Task: estimate the r²SCAN + a Boltzmann size-effect model result for Au₂Ca (Imma, orthorhombic) (single-crystalline, (001) top surface, I ∥ [100], specularity parameter p = 0 at all surfaces) (remark: not checked against measurements; its bulk resistivity comes from a calculation that missed its lab check).
Answer: square-wire resistivity at 295 K (5 nm wide) 28.6 μΩ cm, square-wire resistivity at 295 K (10 nm wide) 19.3 μΩ cm and square-wire resistivity at 295 K (20 nm wide) 14.4 μΩ cm

Task: estimate the rev-vdW-DF2 result for the reaction CH3OH* → CH3O* + H* on Rh(211) precovered with 1.7 (MeCp) per nm² (1.78 nm² cell) (remark: the layer has a lower arrangement that the search missed).
Answer: O-H distance in the transition state (breaking bond) 1.37 Å, magnitude of the transition state's imaginary frequency (rigid slab) 1229 cm-1, net Bader charge on the adsorbate in the transition state -0.27 e and zero-point correction to the forward barrier -0.22 eV

Q: What does HSE06-D3(BJ)//r²SCAN+rVV10 give for the etch step (*Br)(*O)2ZnBr → the surface without it + ZnBr2(g) (ZnBr2 leaving; once the site has reacted with 2 HBr) on unterminated a-InGaZnO₄ slab (at the Zn that starts bonded to O at 1.92, O at 2.03, Br at 2.33 and Br at 2.63 Å, whose 1.92 Å bond breaks, whose 2.03 Å bond breaks, 1.16 nm² cell) (remark: one patch of a glass that a learned potential made; other bonds change too)?
A: The calculated gap of the thin slab with its surface states (after the step, with any gaseous product gone) is 2.77 eV, the highest occupied level of the slab (after the step, with any gaseous product gone, relative to vacuum) is -7.69 eV and the lowest unoccupied level of the slab (after the step, with any gaseous product gone, relative to vacuum) is -4.92 eV.

Q: What does r2SCAN meta-GGA give for an O atom (bonded to 3 In and 1 Ga at 1.93 to 2.43 Å) in amorphous multicomponent oxide with In, Ga and Zn cations in a mole ratio of 3:2:1 (non-defective cell, melt-quench realization 7) (remark: such values missed their lab check; a learned potential made the glass)?
A: The quadrupole coupling C_Q of ¹⁷O is -2.42 MHz and the field-gradient asymmetry η is 0.57.

Q: What does RPBE//r²SCAN+rVV10 give for the reaction Ti(NMe2)4 → Ti(NMe2)3* + NMe2* (dissociative adsorption) on bare Ge(100), with buckled dimers (p(2×2)) (1.28 nm² cell) (remark: r2SCAN+rVV10 missed its lab check on barriers; a higher saddle may lie on the way; the saddle covers only a later part of the step; the saddle covers only part of the step)?
A: The reverse barrier is 0.37 eV.

Q: What does ωB97M-V/C-PCM//B3LYP-D4 give for Si–Ge bond cleavage in SiH₂(GeH₃)-GeH₃ (a cluster model of SiGe) by HF₂⁻ in aqueous solution (no added explicit waters, c(etchant) = 1 mol dm⁻³, via an associative pathway) (remark: this method missed its lab check; the change with temperature is unreliable; with so few waters the barrier may be far off; ωB97M-V's barriers for Ge and SiGe are far above those from measured etch rates)?
A: The log10 of the Eyring rate per bond in s⁻¹ (80 °C, 1 mol/L of etchant) is 3.1.

Task: estimate the r2SCAN meta-GGA result for F interstitial migration in N₃Nb₄ (I4/mmm, tetragonal) (F on the N site with that atom kicked out in the ground state, at the highest saddle point for 3D diffusion, where F has 4 Nb and 3 N neighbors and host N is off-lattice).
Answer: vibrational energy ħω of F in the fixed host (lower of two modes across the path) 49 meV and vibrational energy ħω of F in the fixed host (higher of two modes across the path) 75 meV

Task: estimate the r²SCAN on r²SCAN+rVV10 geometries result for a free-standing (001) film of 6 cation layers cut from antipolar orthorhombic (Pbca) HfO2 (indexed on a 10.0 × 5.2 × 5.0 Å cell, bare, doped with 2 Y for Hf and 1 O vacancy per 52 Å² cell, dopants in the outermost cation layer) (remark: not checked against measurements).
Answer: solution energy (taking up bixbyite Y2O3 and giving off monoclinic HfO2) -0.257 eV per Y and change on doping in the vacuum-level step (face near the dopants minus far face) -1.35 eV

Q: What does r2SCAN meta-GGA give for an O atom (bonded to 3 In; to 3 In and 1 Zn without the defect; 3.37 Å from the defect) at an O vacancy with one H 3.6 Å away (charge -1; as H on metal; the missing O was bonded to 1 In, 2 Ga and 1 Zn; the metals nearest to the vacant site are Ga at 1.3 Å, In at 1.7 Å, Zn at 2.7 Å, Ga at 3.1 Å and Zn at 3.3 Å) in amorphous multicomponent oxide with In, Ga and Zn cations in a mole ratio of 2:1:3 (remark: not checked against measurements; a learned potential made the glass; metals trap two of the electrons, and in HSE06 such forms are almost never as stable as charge +1; without the cell's charged background, about 0.2 eV higher per unit of positive charge; with the core hole its sign may differ)?
A: The initial-state O 1s binding-energy shift (relative to its element's mean in the defect-free film) is -0.28 eV and the initial-state O 1s binding-energy shift (relative to the same atom without the defect) is -0.15 eV.

Q: What does HSE06 on r²SCAN geometries give for an O atom (bonded to 1 In and 1 Ga at 1.81 to 2.04 Å) in amorphous In-Ga-Zn oxide (In:Ga:Zn = 3:1:1) (defect-free, quenched sample 8) (remark: such values missed their lab check; a learned potential made the glass)?
A: The quadrupole coupling C_Q of ¹⁷O is 5.38 MHz.

Q: What does r2SCAN meta-GGA give for an O atom (bonded to 1 Ga and 3 Zn; 3.20 Å from the defect) at interstitial H (charge -1; as a hydroxyl; nearest metals Zn at 2.4 Å, Zn at 2.4 Å, Zn at 2.7 Å, Zn at 2.9 Å and Ga at 3.3 Å) in Ga-Zn-O in the amorphous phase (Ga:Zn at. ratio 1:2) (remark: not checked against measurements; a learned potential made the glass; metals trap two of the electrons, and in HSE06 such forms are almost never as stable as charge +1; includes a lasting rearrangement of the glass; without the cell's charged background, about 0.2 eV higher per unit of positive charge; with the core hole its sign may differ)?
A: The initial-state O 1s binding-energy shift (relative to its element's mean in the defect-free film) is 0.06 eV and the initial-state O 1s binding-energy shift (relative to the same atom without the defect) is -0.26 eV.

Q: What does DD-PBE0 on HSE06 geometries give for a Ni substitutional (Ni_{C}) in C (Fd-3m, cubic) (charge 0, spin 1, about C3v symmetry, nucleus: C with 4 C at 1.52 to 1.55 Å, 2.47 Å from the atom with the most spin, mean of 3 alike)?
A: The isotropic ¹³C hyperfine coupling a is -5.95 MHz, the axial ¹³C hyperfine coupling b (A∥ = a + 2b) is 0.62 MHz and the net spin on the atom (in its Voronoi cell) is -0.003 electrons.